LAK run on L12 ScPd3 in Pm-3m (remark: not checked against measurements) finished: spin-summed Fermi surface area = 22.5 Å⁻², average carrier speed at the Fermi level = 6.63 ×10⁵ m/s, DOS at E_F = 0.473 states/(eV atom)
rev-vdW-DF2 run on SiH4* → SiH3* + H* on Mo(110) precovered with 10.7 F/nm², periodic surface cell of 1.12 square nanometres (remark: this method missed its lab check on clean surfaces' barriers; the layer rearranges into a higher form than its reference, and a lower one may exist; an adsorbed state may be short-lived; the layer has a lower arrangement that the search missed; the top lies below the separated reactants or products) finished: activation barrier for the back reaction starting from separately adsorbed products = 0.97 eV
transition-state theory on rev-vdW-DF2//r2SCAN+rVV10 run on W(110) (clean surface), MoCl5 adsorbed on a full inhibitor layer of butanethiol (bound by BuSH → C4H9* + S* + ½ H2; 2.7 per nm²), less one molecule per cell,, 1.48 nm² periodic slab model (remark: not checked against measurements; with estimated vibrations) finished: molecular desorption activation energy from the local Arrhenius slope at 400 °C = 5.12 eV, log10 of the rate coefficient for molecular desorption in s⁻¹ at 250 °C = -30.7, log10 of the rate coefficient for molecular desorption in s⁻¹ at 400 °C = -19.7, log10 of the rate coefficient for molecular desorption in s⁻¹ at 550 °C = -12.7
RPBE on rescaled rev-vdW-DF2 geometries run on Mo3Si(110) slab with one S atom substituted at the Mo site 0.6 Å below its Si-terminated surface, S moves off-site on relaxation (remark: the same calculation in rev-vdW-DF2 missed its lab check on pure metals; metastable, as the impurity lies lower away from the site) finished: E_sub (S from H2S(g) − H2(g), Mo to Mo(s)) = 1.38 eV, energy of segregation from the corresponding site 4.1 Å deep to this site (negative if favorable) = -0.80 eV
r2SCAN + a Boltzmann size-effect model run on B19 WIr in Pmma, (001) top surface, current along [010], single crystal with fully diffuse surfaces (remark: not checked against measurements; its bulk resistivity comes from a calculation that missed its lab check) finished: electrical resistivity at T = 295 K for a square cross-section interconnect line with 5 nm width = 21.0 μΩ cm, electrical resistivity at T = 295 K for a square cross-section interconnect line with 10 nm width = 16.8 μΩ cm, electrical resistivity at T = 295 K for a square cross-section interconnect line with 20 nm width = 14.3 μΩ cm
transition-state theory on r2SCAN+rVV10 run on a-SiO2 (4.1 OH/nm²), tetrakis(dimethylamido)zirconium adsorbed on a full inhibitor layer of bis(dimethylamino)dimethylsilane (bound by SiMe2(NMe2)2 + H* → SiC4H12N* + C2H7N; 2.1 per nm²), A = 1.45 nm², P = 10 Pa (remark: not checked against measurements; one patch of a glass that a learned potential made; the slab has a lower form; with estimated vibrations) finished: common logarithm of the fraction of sites occupied by the intact molecule at equilibrium at 250 °C, disregarding reactions = -8.9
PBE0-D3(BJ)//ωB97X-D3(BJ) run on gaseous GaH2(NMe2), name: (dimethylamido)dihydridogallium finished: ionisation energy (vertical) = 8.18 eV
optB88-vdW//r2SCAN+rVV10 run on Cu(111) (clean surface), reaction Ru(EtCp)2 → Ru(EtCp)* + EtCp* (Ru(EtCp)2 = bis(ethylcyclopentadienyl)ruthenium) at a full inhibitor layer of trichloro(propyl)silane (bound by Si(nPr)Cl3 → SiC3H7Cl2* + Cl*; 2.0 per nm²), less one molecule per cell,, 1.48 nm² periodic slab model (remark: not checked against measurements; the inhibitors move aside, over an unknown barrier) finished: energy change of reaction from isolated reactants to adsorbed products = -0.53 eV
r2SCAN ΔSCF on r2SCAN+rVV10 geometries run on O(2×2)/Ru(0001) surface with hcp-site O at 1/4 ML coverage, N atom (bonded to 2 C and Hf, and to Ru of the surface; one of 2 alike) of intact adsorbed Hf(NMe2)4, θ = 0.99 nm⁻² (remark: not checked against measurements) finished: N 1s core-level shift relative to N bonded to 2 C and Hf in gas-phase Hf(NMe2)4 (adsorbate-free surface's work function added) = -0.18 eV, N 1s BE shift (initial-state only, adsorbate-free surface WF added, vs. N bound to 2 C and Hf in Hf(NMe2)4 gas) = 2.23 eV, final-state (screening) part of the N 1s shift (relative to N bonded to 2 C and Hf in gaseous Hf(NMe2)4, after adding the adsorbate-free surface's work function) = -2.41 eV
PBEsol + Landauer transport run on D022 Al3Nb(112) / 7.3 O atoms per nm² / D022 Al3Nb(112) junction, lower layer first, close-packed directions parallel, aligned electrodes (remark: the same calculation in r2SCAN missed its lab check on sharp joins of pure metals; an idealized interface; sensitive to the cell, as the crystal has few channels; its magnetic state is unsure) finished: specific resistance, ↑ spin channel only = 20.1 fΩ m², spin-down specific resistance = 24.1 fΩ m²
HSE06 on r2SCAN+rVV10 geometries run on Pca2₁ ZrO2 with 25% Ce on the cation sites, unstressed, disorder represented by a single Zr24Ce8O64 quasirandom cell (remark: not checked against measurements; the polar phase is strongly distorted) finished: theoretical E_g (counting any defect levels) = 3.8 eV
ωB97M(2)//PBE0-D3(BJ) run on gas-phase reaction AlMe2(acac) → AlMe(acac) + Me, acac: acetylacetonato (remark: not checked against measurements) finished: bond dissociation energy at 298 K (as an enthalpy) = 372.8 kJ mol⁻¹